Calculated properties

RuPdGe2Si2 (space group No. 166) (in the RuNiGe2Si2 lattice) was studied in HSE06 hybrid DFT, where its calculated energy band gap equals 0.00 eV.
When Zr3Si (Ti3P type, P42/n) is measured, the band gap is 0 eV (a metal, no gap). Zr3Si (space group No. 221) was studied in HSE12, where its calculated energy band gap equals 0.00 eV.
La3LuBiSb3 (space group No. 38) (+0.75% (001) biaxial strain) was studied in HSE06 hybrid DFT, where its calculated energy band gap equals 0.00 eV.
V2MoO8 (space group No. 35) was studied in GW (G0W0 from r²SCAN), where its calculated energy band gap equals 2.02 eV.
BaCa3O4 (space group No. 65) (under 4.5 GPa) was studied in HSE06 hybrid DFT, where its calculated energy band gap equals 4.26 eV.
Within HSE06 hybrid DFT, Na2LiCu3Si6 (space group No. 155) is found to have a calculated energy band gap of 0.00 eV.
Ta5In3 (space group No. 65) (in the Zr5In3 lattice) was studied in HSE06 hybrid DFT, where its calculated energy band gap equals 0.00 eV.
Within r²SCAN+D3(BJ), TiSTe (space group P3m1) (+3.6% biaxial strain in the (0001) plane) (remark: doubtful: the gap is so narrow that the bands may be crossed or inverted) is found to have a calculated energy band gap of 0.04 eV.